Simulation summary

We ran r²SCAN on VMo2Cr (space group Pmna) and found that its density is 8.45 g/cm³, its energy above competing phases is 329 meV/atom, its cohesive energy is 4.62 eV/atom and its states at Fermi level is 0.63 per eV per atom.

When hexagonal V$_{5}$Si$_{3}$ is calculated with PBEsol, the density is 5.47 g/cm³, the energy above competing phases is 58 meV/atom and the states at Fermi level is 0.96 per eV per atom. Measurements on V5Si3 (P63/mcm) find a density of 5.27 g/cm³ (hexagonal, Mn5Si3 type, phase marked (C) in the table).

We ran r2SCAN+rVV10 on La$_{2}$FeTe$_{4}$ (lanthanum iron telluride) (space group Immm, orthorhombic) and found that its density is 6.86 g/cm³, its energy above competing phases is 49 meV/atom, its cohesive energy is 4.70 eV/atom and its states at Fermi level is 0.23 per eV per atom.

When the V-Al compound VAl (space group Cmmm, orthorhombic) is calculated with r²SCAN, the density is 4.45 g/cm³, the cohesive energy is 4.44 eV/atom and the states at Fermi level is 0.371 per eV per atom.

When RbNaHfTeO$_{6}$ (space group F-43m, cubic) is calculated with r2SCAN+rVV10, the density is 6.65 g/cm³, the energy above competing phases is 30 meV/atom and the cohesive energy is 5.09 eV/atom.

When Nd2PdPb (space group Pnma) is calculated with r²SCAN, the density is 8.72 g/cm³, the energy above competing phases is 49 meV/atom and the states at Fermi level is 0.61 per eV per atom.

When BeMoO3 (space group P21/c) is calculated with r²SCAN, the density is 5.50 g/cm³, the energy above competing phases is 69 meV/atom and the cohesive energy is 5.98 eV/atom.

We ran r2SCAN+rVV10 on CuGa$_{2}$RhS$_{5}$ (copper gallium rhodium sulfide) (space group Cmcm, orthorhombic) and found that its density is 4.42 g/cm³, its energy above competing phases is 184 meV/atom, its cohesive energy is 4.03 eV/atom and its states at Fermi level is 0.30 per eV per atom.

We ran r²SCAN on Co$_{2}$Si$_{3}$ (cobalt silicide) (space group P-3m1, trigonal) and found that its density is 5.81 g/cm³, its energy above competing phases is 60 meV/atom, its cohesive energy is 5.06 eV/atom and its states at Fermi level is 0.32 per eV per atom.

When Y$_{2}$MoN$_{4}$ (yttrium molybdenum nitride) (space group P2$_{1}$/c, monoclinic) is calculated with r²SCAN, the density is 5.59 g/cm³, the energy above competing phases is -20 meV/atom and the cohesive energy is 6.09 eV/atom.

We ran r²SCAN on Ca$_{2}$PdZrO$_{6}$ (calcium palladium zirconium oxide) (space group Pmma, orthorhombic) and found that its density is 5.20 g/cm³, its energy above competing phases is 43 meV/atom and its cohesive energy is 5.70 eV/atom.

When SrZr$_{2}$VN$_{5}$ (strontium zirconium vanadium nitride) (space group P2$_{1}$/m, monoclinic) is calculated with r²SCAN, the density is 5.77 g/cm³, the energy above competing phases is 76 meV/atom, the cohesive energy is 6.11 eV/atom and the states at Fermi level is 0.12 per eV per atom.

We ran r2SCAN+rVV10 on Mg$_{2}$Sc$_{2}$Te$_{5}$ (magnesium scandium telluride) (space group C2/m, monoclinic) and found that its density is 5.03 g/cm³, its energy above competing phases is 33 meV/atom and its cohesive energy is 3.96 eV/atom.

We ran r2SCAN+rVV10 on NiGa$_{2}$Sb$_{3}$ (nickel gallium antimonide) (space group P2$_{1}$, monoclinic) and found that its density is 7.09 g/cm³, its energy above competing phases is 159 meV/atom, its cohesive energy is 3.30 eV/atom and its states at Fermi level is 0.37 per eV per atom.

When Ge$_{3}$WN$_{6}$ (space group P-1, triclinic) (spin polarisation off) is calculated with r²SCAN, the density is 7.41 g/cm³ and the cohesive energy is 4.89 eV/atom.

When Ni$_{2}$MnO$_{4}$ (nickel manganese oxide) (space group Imma, orthorhombic) is calculated with r2SCAN+U, the density is 5.77 g/cm³, the energy above competing phases is 156 meV/atom and the states at Fermi level is 0.14 per eV per atom.

When Nb2Ni3P4 (space group P21/m) is calculated with r2SCAN+rVV10, the density is 6.49 g/cm³, the energy above competing phases is 48 meV/atom, the cohesive energy is 5.47 eV/atom and the states at Fermi level is 0.52 per eV per atom.

We ran r²SCAN on Ba$_{2}$Y$_{2}$S$_{5}$ (barium yttrium sulfide) (space group P2/m, monoclinic) and found that its density is 4.03 g/cm³.

We ran r²SCAN on Ti4Fe4Rh3Sn4 (space group P-43m) and found that its density is 8.41 g/cm³, its energy above competing phases is 39 meV/atom, its cohesive energy is 4.88 eV/atom and its states at Fermi level is 0.51 per eV per atom.

When FeF$_{3}$ (iron fluoride) (space group C2, monoclinic) is calculated with r2SCAN+U, the density is 3.52 g/cm³ and the energy above competing phases is 78 meV/atom. As measured, FeF3 (R-3c) has a density of 3.52 g/cm³ (293 K).

When Cu$_{3}$O$_{2}$ (copper oxide) (space group Cmmm, orthorhombic) is calculated with r²SCAN, the density is 4.77 g/cm³ and the cohesive energy is 4.02 eV/atom.

When KSiNH$_{4}$F$_{14}$ (space group P1, triclinic) is calculated with r²SCAN, the density is 2.22 g/cm³, the energy above competing phases is -3 meV/atom and the cohesive energy is 3.43 eV/atom.

We ran r2SCAN+rVV10 on PdTeO4 (space group P2/m) and found that its density is 6.34 g/cm³, its energy above competing phases is 96 meV/atom and its cohesive energy is 3.84 eV/atom.

When Sr$_{2}$ZnI$_{6}$ (strontium zinc iodide) (space group P2$_{1}$/c, monoclinic) is calculated with r²SCAN, the density is 3.87 g/cm³ and the cohesive energy is 2.94 eV/atom.

We ran r²SCAN on Rb$_{3}$Cd$_{4}$P$_{2}$F$_{5}$ (space group I4/mmm, tetragonal) and found that its density is 5.33 g/cm³, its energy above competing phases is 50 meV/atom and its cohesive energy is 3.06 eV/atom.

When Ge2WSe7 (space group P2) is calculated with r2SCAN+rVV10, the density is 5.31 g/cm³, the energy above competing phases is 50 meV/atom and the cohesive energy is 3.86 eV/atom.

When CsMn2SbBr2 (space group P-1) is calculated with r²SCAN, the density is 4.14 g/cm³, the energy above competing phases is 81 meV/atom, the cohesive energy is 3.07 eV/atom and the states at Fermi level is 0.11 per eV per atom.

When Ca2Mg3ZnP4 (space group P-3m1) is calculated with LAK, the density is 2.70 g/cm³ and the energy above competing phases is 2 meV/atom.

When ordered K$_{0.5}$Li$_{0.5}$Ge (space group I-42d, tetragonal) is calculated with r²SCAN, the density is 2.83 g/cm³ and the cohesive energy is 2.80 eV/atom.

We ran r²SCAN on full-Heusler Fe$_{2}$MnSi and found that its density is 7.49 g/cm³, its energy above competing phases is 85 meV/atom, its cohesive energy is 4.49 eV/atom and its states at Fermi level is 0.58 per eV per atom.

We ran r²SCAN on PaVN$_{3}$ (protactinium vanadium nitride) (space group Pnma, orthorhombic) and found that its density is 9.63 g/cm³, its cohesive energy is 6.60 eV/atom and its states at Fermi level is 0.286 per eV per atom.

We ran r²SCAN on Ba$_{3}$RhAs$_{3}$ (barium rhodium arsenide) (space group C2/m, monoclinic) and found that its density is 5.78 g/cm³, its energy above competing phases is 74 meV/atom and its cohesive energy is 4.01 eV/atom.